DFT results

| Compound | Case | Method | Remark | Thermodynamic threshold energy at 0 K [eV] |
|---|---|---|---|---|
| the gas-phase ion-pair formation e⁻ + GeH2(NHMe2) → GeH(NHMe2)⁺ + H⁻ + e⁻ | - | r2SCAN-D4//ωB97X-D3(BJ) | not checked against measurements | 8.50 |
| electron-impact ion-pair formation from gas-phase SnH2(OH)2 yielding SnH2(OH)⁺ and OH⁻ | - | r2SCAN-D4//ωB97X-D3(BJ) | not checked against measurements | 9.75 |
| gas-phase ion-pair formation e⁻ + ReO2(NMe2) → ReO2⁻ + NMe2⁺ + e⁻ | - | ωB97M-V//ωB97X-D3(BJ) | not checked against measurements; unsure, as CCSD(T) disagrees; a ground state's spin is unsure; the ion is taken intact, though it has a lower isomer | 10.66 |
| gas-phase ion-pair production with cation rearrangement (e⁻ + RuS3 → RuS2⁺ + S⁻ + e⁻) | - | r2SCAN-D4//ωB97X-D3(BJ) | not checked against measurements; the double hybrid and the other functionals disagree | 10.29 |
| the gas-phase dissociative electron attachment e⁻ + Ti(NMe2)2(OH)2 → Ti(NMe2)(OH)2⁻ + NMe2 | - | PBE0-D3(BJ)//ωB97X-D3(BJ) | not checked against measurements; a ground state's spin is unsure | 3.01 |
| the gas-phase dissociative ionization e⁻ + C2H2 → CH⁺ + CH + 2 e⁻ | parent molecule: acetylene | ωB97M-V//ωB97X-D3(BJ) | - | 20.48 |
| electron-induced ionization and fragmentation of an isolated Zr(SiH3)4 molecule into a rearranged Zr(SiH3)3⁺ ion and a neutral SiH3 fragment (2 outgoing electrons) | - | r2SCAN-D4//ωB97X-D3(BJ) | not checked against measurements | 8.00 |
| the gas-phase dissociative electron attachment e⁻ + TaO(NH2) → TaO⁻ + NH2 | - | B2GP-PLYP-D3(BJ)//ωB97X-D3(BJ) | not checked against measurements; spin-contaminated | 3.33 |
| gas-phase DEA channel AlCl2(SH) + e⁻ → AlCl2 + SH⁻ | - | ωB97M-V//ωB97X-D3(BJ) | not checked against measurements | 1.78 |
| the gas-phase dissociative ionization e⁻ + CH3 → CH2 + H⁺ + 2 e⁻ | - | ωB97M-V//ωB97X-D3(BJ) | not checked against measurements | 18.16 |
| gas-phase dissociative electron attachment e⁻ + Rh(hfac)(C2H4)2 → Rh(C2H4)2⁻ + hfac | hfac: hexafluoroacetylacetonato | ωB97M-V//ωB97X-D3(BJ) | not checked against measurements | 3.10 |
| the gas-phase ion-pair formation e⁻ + InEtCl2 → InCl2⁻ + C2H5⁺ + e⁻ | - | B2GP-PLYP-D3(BJ)//ωB97X-D3(BJ) | not checked against measurements | 7.20 |
| dissociative attachment of a free electron to MnOCl2 (gas phase, products MnCl2⁻ and O) | - | ωB97M-V//ωB97X-D3(BJ) | not checked against measurements; unsure, as CCSD(T) disagrees | 0.52 |
| dissociative electron capture by gaseous CHCl2I to give CCl2I + H⁻ | - | PBE0-D3(BJ)//ωB97X-D3(BJ) | not checked against measurements | 3.13 |
| gas-phase reaction e + GeH3I → GeH3 + I⁺ + 2e | - | ωB97M-V//ωB97X-D3(BJ) | not checked against measurements | 13.07 |
| gas-phase dissociative electron attachment e⁻ + SiPh(OMe) → Si(OMe) + Ph⁻ | - | ωB97M-V//ωB97X-D3(BJ) | not checked against measurements | 2.63 |
| gas-phase DEA channel WCl4(NH2) + e⁻ → WCl4 + NH2⁻ | - | PBE0-D3(BJ)//ωB97X-D3(BJ) | not checked against measurements | 2.55 |
| gas-phase dissociative ionization e⁻ + Rh(acac) → Rh + acac⁺ (rearranged) + 2 e⁻ | acac: acetylacetonato | r2SCAN-D4//ωB97X-D3(BJ) | not checked against measurements; a ground state's spin is unsure; an atom's spin-orbit lowering may be too small | 11.82 |
| dissociative attachment of a free electron to AsHBr (gas phase, products AsH⁻ and Br) | - | PBE0-D3(BJ)//ωB97X-D3(BJ) | not checked against measurements | 1.66 |
| dissociative attachment of a free electron to AsOCl2 (gas phase, products AsOCl⁻ and Cl) | - | ωB97M-V//ωB97X-D3(BJ) | not checked against measurements | -0.46 |
| gas-phase ion-pair formation e⁻ + GeMe2(OH)2 → GeMe(OH)2⁺ + CH3⁻ + e⁻ | - | B2GP-PLYP-D3(BJ)//ωB97X-D3(BJ) | not checked against measurements | 10.33 |
| gas-phase dissociative electron attachment e⁻ + SiF2(NEt2) → SiF2⁻ + NEt2 | - | CCSD(T)//ωB97X-D3(BJ) | not checked against measurements | 1.78 |
| gas-phase dissociative ionization e⁻ + GaMe2(OAc) → GaMe2 + OAc⁺ (rearranged) + 2 e⁻ | - | B2GP-PLYP-D3(BJ)//ωB97X-D3(BJ) | not checked against measurements | 12.66 |
| gas-phase ion-pair formation e⁻ + SiI(NMe2)3 → Si(NMe2)3⁺ + I⁻ + e⁻ | - | PBE0-D3(BJ)//ωB97X-D3(BJ) | not checked against measurements | 5.57 |